1. GaMo4Te4Se4 (space group #216): r2SCAN electronic DOS in a window of about ±0.4 eV centered on the Fermi energy 0.515 states/eV per atom, spin polarisation in the vicinity of the Fermi level -23.36 %, largest local spin magnetic moment μ_spin 0.223 μ_B
2. Li8AuCu (space group #88): PBEsol electronic DOS in a window of about ±0.4 eV centered on the Fermi energy 0.369 states/eV per atom